r2SCAN+rVV10 gives a neutral Ga atom on Si's site in H-covered Si(001)-2×1 (2.36 nm² cell) (remark: a state is metallic, and so sensitive to the k-mesh) a mean length of the Ga atom's bonds to the host (in the second atomic layer) of 2.41 Å, a mean length of the Ga atom's bonds to the host (in the fourth atomic layer (between the dimer rows)) of 2.40 Å and a mean length of the Ga atom's bonds to the host (in the ninth atomic layer) of 2.38 Å.